## Ti3Mo3Co7 (R3m, No. 160)
MACE-MPA-0 (machine-learned potential) results
bulk elastic modulus: 186 GPa

## In4Te2SeS (P3m1)
PET-OMat-S+D3(BJ) (machine-learned potential) results
bulk elastic modulus: 28 GPa